First-principles data

We ran r²SCAN on a (001)-oriented tetragonal KCu$_3$O$_4$ surface (P4/mmm, no. 123) and found that its ionization energy is 3.46 eV.

When orthorhombic Ca$_6$NiCu$_5$As$_6$ (Amm2, no. 38) is calculated with HSE06, the calculated bandgap energy is 0.00 eV.

When tetragonal TlIn$_3$P$_4$ (I$\bar{4}$2m, no. 121) is calculated with r2SCAN+rVV10, the bulk modulus B$_0$ is 67 GPa.

We ran r2SCAN+rVV10 on orthorhombic KNaIr$_4$Zn$_2$Ge$_4$ (Pmma, no. 51) and found that its net magnetization is 0.00 μ_B/atom.